First-principles data

Q: What does ωB97X-D3(BJ) give for gaseous Mo(OAc)3 (name: tris(acetato)molybdenum)?
A: The Hirshfeld charge on the Mo atom is 0.68 e, the Hirshfeld charge on each acetato ligand is -0.23 e, the Hirshfeld spin population on the Mo atom is 2.61 and the Hirshfeld spin population on each acetato ligand is 0.13.

Q: What does ωB97X-D3(BJ) give for gaseous Mo(C4H6) (name: (butadiene)molybdenum) (remark: a ground state's spin is unsure)?
A: The Hirshfeld charge on the Mo atom is 0.48 e, the Hirshfeld charge on the butadiene ligand is -0.49 e, the Hirshfeld spin population on the Mo atom is 1.94 and the Hirshfeld spin population on the butadiene ligand is 0.06.

Q: What does ωB97X-D3(BJ) give for gaseous MoF4(OH)⁻ (triplet, anion of: tetrafluoro(hydroxo)molybdenum)?
A: The Hirshfeld charge on the Mo atom is 0.72 e, the least positive Hirshfeld charge on one F atom is -0.42 e, the most positive Hirshfeld charge on one F atom is -0.32 e, the Hirshfeld charge on the hydroxo ligand is -0.25 e, the Hirshfeld spin population on the Mo atom is 1.67 and the lowest Hirshfeld spin population on one F atom is 0.05.

Q: What does ωB97X-D3(BJ) give for gaseous MoO2(OiPr)⁻ (singlet, anion of: isopropoxodioxomolybdenum)?
A: The Hirshfeld charge on the Mo atom is 0.39 e, the Hirshfeld charge on each lone O on the central Mo is -0.52 e and the Hirshfeld charge on the isopropoxo ligand is -0.35 e.

Q: What does ωB97X-D3(BJ) give for gaseous MoCpMe2⁻ (triplet, anion of: (cyclopentadienyl)dimethylmolybdenum) (remark: a ground state's spin is unsure)?
A: The Hirshfeld charge on the Mo atom is 0.31 e, the Hirshfeld charge on the cyclopentadienyl ligand is -0.51 e, the least positive Hirshfeld charge on one methyl ligand is -0.41 e, the most positive Hirshfeld charge on one methyl ligand is -0.40 e, the Hirshfeld spin population on the Mo atom is 1.65 and the Hirshfeld spin population on the cyclopentadienyl ligand is 0.21.

Task: estimate the ωB97X-D3(BJ) result for gaseous MoHCl3 (name: trichlorohydridomolybdenum).
Answer: Hirshfeld charge on the Mo atom 0.56 e, Hirshfeld charge on the H atom -0.09 e, Hirshfeld charge on each Cl atom -0.16 e, Hirshfeld spin population on the Mo atom 1.66, Hirshfeld spin population on the H atom 0.02 and Hirshfeld spin population on each Cl atom 0.11

Q: What does ωB97X-D3(BJ) give for gaseous Mo(CO)4(N2)⁻ (doublet, anion of: tetracarbonyl(dinitrogen)molybdenum)?
A: The Hirshfeld charge on the Mo atom is 0.11 e, the least positive Hirshfeld charge on one carbonyl ligand is -0.28 e, the most positive Hirshfeld charge on one carbonyl ligand is -0.24 e, the Hirshfeld charge on the dinitrogen ligand is -0.11 e, the Hirshfeld spin population on the Mo atom is 0.37 and the lowest Hirshfeld spin population on one carbonyl ligand is -0.03.

Task: estimate the ωB97X-D3(BJ) result for gaseous MoHCl (name: chlorohydridomolybdenum).
Answer: Hirshfeld charge on the Mo atom 0.43 e, Hirshfeld charge on the H atom -0.16 e, Hirshfeld charge on the Cl atom -0.27 e, Hirshfeld spin population on the Mo atom 3.85, Hirshfeld spin population on the H atom 0.01 and Hirshfeld spin population on the Cl atom 0.14

Q: What does ωB97X-D3(BJ) give for gaseous MoO(OMe)⁻ (triplet, anion of: methoxooxomolybdenum)?
A: The Hirshfeld charge on the Mo atom is -0.10 e, the Hirshfeld charge on the lone O on the central Mo is -0.52 e, the Hirshfeld charge on the methoxo ligand is -0.38 e, the Hirshfeld spin population on the Mo atom is 2.02, the Hirshfeld spin population on the lone O on the central Mo is -0.04 and the Hirshfeld spin population on the methoxo ligand is 0.02.

Task: estimate the ωB97X-D3(BJ) result for gaseous MoO(OEt) (name: ethoxooxomolybdenum).
Answer: Hirshfeld charge on the Mo atom 0.58 e, Hirshfeld charge on the lone O on the central Mo -0.40 e, Hirshfeld charge on the ethoxo ligand -0.18 e, Hirshfeld spin population on the Mo atom 2.90, Hirshfeld spin population on the lone O on the central Mo 0.03 and Hirshfeld spin population on the ethoxo ligand 0.07

Q: What does ωB97X-D3(BJ) give for gaseous MoCpH(CO)⁻ (doublet, anion of: carbonyl(cyclopentadienyl)hydridomolybdenum) (remark: a ground state's spin is unsure)?
A: The Hirshfeld charge on the Mo atom is 0.20 e, the Hirshfeld charge on the cyclopentadienyl ligand is -0.44 e, the Hirshfeld charge on the lone H on the central Mo is -0.27 e, the Hirshfeld charge on the carbonyl ligand is -0.48 e, the Hirshfeld spin population on the Mo atom is 0.90 and the Hirshfeld spin population on the cyclopentadienyl ligand is 0.13.

Task: estimate the ωB97X-D3(BJ) result for gaseous Mo(CO)2(PH3)⁺ (doublet, cation of: dicarbonyl(phosphine)molybdenum) (remark: a ground state's spin is unsure).
Answer: Hirshfeld charge on the Mo atom 0.65 e, Hirshfeld charge on each carbonyl ligand -0.01 e, Hirshfeld charge on the phosphine ligand 0.38 e, Hirshfeld spin population on the Mo atom 0.81, Hirshfeld spin population on each carbonyl ligand 0.06 and Hirshfeld spin population on the phosphine ligand 0.07

Task: estimate the ωB97X-D3(BJ) result for gaseous Mo(CO)3(NH3) (name: amminetricarbonylmolybdenum).
Answer: Hirshfeld charge on the Mo atom 0.37 e, least positive Hirshfeld charge on one carbonyl ligand -0.22 e, most positive Hirshfeld charge on one carbonyl ligand -0.19 e and Hirshfeld charge on the ammine ligand 0.26 e

Task: estimate the ωB97X-D3(BJ) result for gaseous Mo(CO)4(SMe2)⁺ (doublet, cation of: tetracarbonyl(dimethyl sulfide)molybdenum).
Answer: Hirshfeld charge on the Mo atom 0.39 e, least positive Hirshfeld charge on one carbonyl ligand 0.03 e, most positive Hirshfeld charge on one carbonyl ligand 0.10 e, Hirshfeld charge on the dimethyl sulfide ligand 0.39 e, Hirshfeld spin population on the Mo atom 0.70 and lowest Hirshfeld spin population on one carbonyl ligand 0.00

Task: estimate the ωB97X-D3(BJ) result for gaseous MoCp2 (name: bis(cyclopentadienyl)molybdenum).
Answer: Hirshfeld charge on the Mo atom 0.36 e, Hirshfeld charge on each cyclopentadienyl ligand -0.18 e, Hirshfeld spin population on the Mo atom 1.66 and Hirshfeld spin population on each cyclopentadienyl ligand 0.17

Q: What does ωB97X-D3(BJ) give for gaseous MoBr2(CO)2⁻ (doublet, anion of: dibromodicarbonylmolybdenum)?
A: The Hirshfeld charge on the Mo atom is 0.31 e, the Hirshfeld charge on each Br atom is -0.38 e, the Hirshfeld charge on each carbonyl ligand is -0.28 e, the Hirshfeld spin population on the Mo atom is 0.73, the Hirshfeld spin population on each Br atom is 0.06 and the Hirshfeld spin population on each carbonyl ligand is 0.07.